DFT results

According to r2SCAN, As₂P₂Pd₄Zr₃ (I4̄2m, #121) has a formation energy of -0.82 eV per atom.

At the MACE-MPA-0 (machine-learned potential) level, the (110) facet of cubic lithium sulfide (8.0 Å film) shows a γ_surf of 0.49 J/m².

According to r2SCAN, the (110) facet of Ag₄Mg₅Pd (P4/mmm, #123) (9.2 Å film) has a N(E) within ~0.2 eV of EF of 0.424 states/eV per atom.

According to PBEsol, a Ga_Ta center in potassium tantalate (Pm3̄m, #221) (1 in 8) (remark: doubtful) has a substitutional energy of 8.08 eV.

At the PBEsol level, a Re_Cu center (site 1 of 2) in kesterite-type CZTSe (1 in 10) (remark: doubtful) shows a substitutional energy of 3.13 eV.

At the rev-vdW-DF2 level, a (100) thin film of Si₂V₂W (about 10 Å thick (on the ordered crystal's own axes), with Mo for the outermost V) shows a vacuum work function of 4.93 eV.

At the r²SCAN+SOC level, the (110) facet of BiLa₂Te (I4₁/amd, #141) (9.2 Å film) shows a calculated energy band gap of 0.00 eV.

At the r²SCAN+D4 level, a neutral v_Cl center (5-fold site) in Cl₂CsF₂K (I4mm, #107) (30-atom cell) shows a total magnetic moment per cell of 1 μB and a maximum atom-resolved spin moment of 0.521 μB.